Calculated properties

A neutral Fe-on-Nb antisite in Nb2Fe in I4/mmm (27-atom cell, Nb-rich) was studied in DFT (PBEsol), where its formation energy E$_f$ equals 0.19 eV.

A neutral In antisite on the Ag site (In$_\text{Ag}$) in YScAgIn in F$\bar{4}$3m, No. 216 (relative to the pure elements, supercell of 32 atoms) was studied in DFT (PBEsol), where its formation energy E$_f$ equals -0.27 eV.

Within hybrid DFT (HSE06), a neutral missing W atom (V$_\text{W}$) in W$_3$Mo$_3$RuIr in R3, No. 146 (relative to the pure elements, supercell of 32 atoms) (remark: doubtful: it includes the strain energy of another functional's geometry) is found to have a formation energy E$_f$ of 2.63 eV.

A neutral Sn antisite on the S site (Sn$_\text{S}$) (site 7 of 8) in HfSn$_2$PtS$_8$ in P3m1, No. 156 (relative to the pure elements, supercell of 36 atoms) was studied in hybrid DFT (HSE06) (remark: doubtful: it includes the strain energy of another functional's geometry), where its formation energy E$_f$ equals 2.11 eV.